{"formula": "a-InGaZnO4 cooled at a rate of 270 × 10¹² K/s", "case": "O atom (bonded to 2 In, 1 Ga and 1 Zn; 3.55 Å from the defect) at interstitial H (charge +1; as a hydroxyl; nearest metals Zn at 2.5 Å, Zn at 2.5 Å, In at 2.7 Å, Ga at 3.0 Å and Ga at 3.0 Å)", "xc": "HSE06 on r2SCAN geometries", "remark": "such values missed their lab check; a learned potential made the glass", "NQCC C_Q for ¹⁷O [MHz]": 5.82}